Computed values

1. one Ir atom on free-standing monolayer 1H-MoS2 with two neighbouring S vacancies in the upper face, where it lands from above, in a periodic sheet of 79 atoms: HSE06+rVV10 on r²SCAN+rVV10 geometries highest filled level relative to the vacuum (on the atom's side) -5.91 eV, lowest empty level relative to the vacuum (on the atom's side) -4.72 eV
2. Au adatom on free-standing 1L 1H-MoSe2 with one V_Mo point defect, adsorption minimum, periodically repeated 80-atom sheet: HSE06+rVV10 on r²SCAN+rVV10 geometries highest filled level relative to the vacuum (on the atom's side) -5.29 eV, lowest empty level relative to the vacuum (on the atom's side) -4.44 eV
3. one molybdenum atom on an unsupported, defect-free monolayer of 1T-SnS2, adsorption minimum, periodically repeated 48-atom sheet: HSE06+rVV10 on r²SCAN+rVV10 geometries (remark: the spin state depends on the k-mesh) highest filled level relative to the vacuum (on the atom's side) -5.41 eV, lowest empty level relative to the vacuum (on the atom's side) -4.91 eV
4. one Ni atom on free-standing pristine monolayer 1H-MoS2, at 2% biaxial tension, adsorption minimum, periodically repeated 81-atom sheet: r²SCAN+rVV10 highest filled level relative to the vacuum (on the atom's side) -5.72 eV, lowest empty level relative to the vacuum (on the atom's side) -4.56 eV
5. lone copper atom on a free-standing one-layer 1H-WSe2 membrane with one vacant Se column (two Se atoms missing), adsorption minimum, periodically repeated 79-atom sheet: r²SCAN+rVV10 highest filled level relative to the vacuum (on the atom's side) -4.50 eV, lowest empty level relative to the vacuum (on the atom's side) -4.09 eV
6. single Ti atom on freestanding pristine monolayer 1H-MoS2, adsorption minimum, periodically repeated 81-atom sheet: r²SCAN+rVV10 highest filled level relative to the vacuum (on the atom's side) -4.18 eV, lowest empty level relative to the vacuum (on the atom's side) -3.89 eV
7. one tantalum atom on an unsupported, defect-free monolayer of 1T-PtS2, adsorption minimum, periodically repeated 48-atom sheet: HSE06+rVV10 on r²SCAN+rVV10 geometries (remark: the spin state depends on the k-mesh) highest filled level relative to the vacuum (on the atom's side) -5.42 eV, lowest empty level relative to the vacuum (on the atom's side) -4.73 eV
8. one W atom on free-standing pristine monolayer 1H-WSe2, at 2% biaxial tension, adsorption minimum, periodically repeated 81-atom sheet: r²SCAN+rVV10 highest filled level relative to the vacuum (on the atom's side) -4.61 eV, lowest empty level relative to the vacuum (on the atom's side) -4.11 eV